| Compound | Space group | Case | Theory | Result | expt. |
|---|---|---|---|---|---|
| TiRhAs | F-43m | ε_[111] = +2%, uniaxial | GW (G0W0 from HSE06) | computed E<sub>g</sub>^dir 2.099 eV | - |
| Ca<sub>2</sub>VAsO<sub>7</sub> | Cm | ε_[100] = -0.5%, uniaxial | PBEsol | computed E<sub>g</sub>^dir 3.679 eV | - |
| In<sub>2</sub>GaP<sub>3</sub> | I-4m2 | - | r²SCAN | computed E<sub>g</sub>^dir 1.222 eV | - |
| CO<sub>2</sub> | R-3m | at p = 3 GPa | GW (G0W0 from r2SCAN) | computed E<sub>g</sub>^dir 11.94 eV | - |
| SrBaSi | P42/mmc | - | HSE12 | computed E<sub>g</sub>^dir 0.398 eV | - |
| HfZrO<sub>4</sub> | Cmmm | +1.5% isotropic strain within the (100) plane | GLLB-SC | computed E<sub>g</sub>^dir 6.612 eV | - |
| La<sub>2</sub>HfZrN<sub>2</sub>O<sub>4</sub> | C2 | - | DD-RSH-CAM+SOC | computed E<sub>g</sub>^dir 4.298 eV | - |
| pyrite-type SiN<sub>2</sub> | - | - | DD-r2SCANH | computed E<sub>g</sub>^dir 7.928 eV | - |
| Te<sub>2</sub>As<sub>2</sub>S | R-3m | - | HSE06+D3(BJ) | computed E<sub>g</sub>^dir 0.917 eV | - |
| ZnBe<sub>4</sub>SSe<sub>4</sub> | I-4m2 | - | HSE06 | computed E<sub>g</sub>^dir 3.383 eV | - |
| ThSe<sub>2</sub>Cl<sub>2</sub> | C2/m | -3% isotropic strain within the (001) plane | HSE06+D3(BJ) | computed E<sub>g</sub>^dir 2.023 eV; strain energy 11.64 meV/atom; avg. in-plane stress (+ = tension) -2.296 GPa | - |
| RbLiMgSe<sub>2</sub> | I-4m2 | - | SCAN0 | computed E<sub>g</sub>^dir 4.793 eV | - |
| Li<sub>4</sub>Se<sub>3</sub>S | P3m1 | shear strain of +3.6% between the [0001] and [11-20] directions | PBEsol | computed E<sub>g</sub>^dir 0.268 eV | - |
| Al2PAs | P3m1 | at 1 GPa | GLLB-SC | computed E<sub>g</sub>^dir 3.383 eV | - |
| BeS | P-3m1 | on the lattice of BeSe | HSE06+D3(BJ) | computed E<sub>g</sub>^dir 5.505 eV | - |
| ZrSn<sub>2</sub>S<sub>4</sub>Se<sub>2</sub> | Cm | +1.5% isotropic strain within the (010) plane | LDA | computed E<sub>g</sub>^dir 0.740 eV | - |
| In<sub>2</sub>Al<sub>3</sub>As<sub>2</sub>Sb<sub>3</sub> | R3m | -3% isotropic strain within the (0001) plane | evGW@r2SCAN | computed E<sub>g</sub>^dir 1.312 eV | - |
| HfSn2O6 | P-31m | +2.4% uniaxial strain along [0001], other dimensions held | HSE06 | computed E<sub>g</sub>^dir 4.761 eV; strain energy 5.361 meV/atom; applied uniaxial stress (σ > 0 for tension) 5.875 GPa | - |
| kesterite Cu<sub>2</sub>ZnSnSe<sub>4</sub> | I-4 | at p = 4.5 GPa | HSE06 | computed E<sub>g</sub>^dir 0.944 eV | Cu2ZnSnSe4 (tetragonal, I-4) at ambient pressure: band gap 1.0 eV |
| InSc2AlSb4 | R3m | on the lattice of InGa2AlSb4 | HISS | computed E<sub>g</sub>^dir 1.880 eV | - |
| MgZnSe<sub>2</sub> | R3m | +3% isotropic strain within the (0001) plane | HSE06 | computed E<sub>g</sub>^dir 2.380 eV | - |
| GaAl2P3 | Imm2 | - | AK13 | computed E<sub>g</sub>^dir 3.215 eV | - |
| rutile SnO<sub>2</sub> | - | ε_[001] = +1.2%, uniaxial | HSE06 | computed E<sub>g</sub>^dir 2.706 eV | unstrained SnO2 (rutile, P42/mnm): band gap 3.5 eV |
| K<sub>2</sub>TlInI<sub>4</sub> | P2/m | - | HSE06 | computed E<sub>g</sub>^dir 3.343 eV | - |